DFT-LDA gives WReS2Te2 [Cm] (at 6 GPa) a volume per atom of 19 Å³/atom.
HSE06 hybrid DFT gives rhombohedral NaSc2SbO6 [R3, rhombohedral] a volume per atom of 12 Å³/atom.
r2SCAN+rVV10 predicts that rhombohedral Y-Pd-Cu-Zn compound Y4PdCu2Zn [R-3m, rhombohedral] has a volume per atom of 21 Å³/atom.
DFT (PBEsol) gives V3NbAl2N2 [P3m1] (-1.5% biaxial strain in the (11-20) plane) a volume per atom of 12 Å³/atom.